First-principles data

[r²SCAN+U+rVV10] FeCr2Cl6 [Pnnm]: enthalpy of formation = -1.29 eV per atom
[r²SCAN] K2BaI4 [I-42d]: enthalpy of formation = -1.86 eV per atom
[r²SCAN] Ni3Al2 [No. 166]: enthalpy of formation = -0.55 eV per atom
[r²SCAN+rVV10] KFeTaN3 [No. 9]: enthalpy of formation = -0.73 eV per atom
[r²SCAN+D4] SO2 (sulfur(IV) oxide) [No. 41]: enthalpy of formation = -1.06 eV per atom
[r²SCAN+U] Mn2(CO3)(SeO3) [No. 11]: enthalpy of formation = -1.60 eV per atom
[PBE] Hg3Ni2Te2Cl6 [P-3m1]: enthalpy of formation = -0.54 eV per atom
[r²SCAN+U] NiO (nickel monoxide) [No. 194]: enthalpy of formation = -1.15 eV per atom [measured: NiO (Fm-3m): formation enthalpy -57.5 kcal/mol (298 K)]
[r²SCAN+rVV10] KBiTe2 [No. 166]: enthalpy of formation = -0.73 eV per atom
[r²SCAN+rVV10] Ba2PtI2 [P-3m1], no spin: enthalpy of formation = -1.42 eV per atom
[HSEsol] MgCdS2 [No. 26]: enthalpy of formation = -1.17 eV per atom
[PBE] Nb5Pt3B [No. 193]: enthalpy of formation = -0.59 eV per atom
[r²SCAN] RbZnP3O9 [No. 155]: enthalpy of formation = -2.31 eV per atom
[r²SCAN+rVV10] SrV2O6 (strontium metavanadate) [No. 12]: enthalpy of formation = -2.80 eV per atom
[r²SCAN+rVV10] TaSe3 [P21/m]: enthalpy of formation = -0.76 eV per atom
[r²SCAN] Ti3MnOs3Ir [No. 166]: enthalpy of formation = -0.68 eV per atom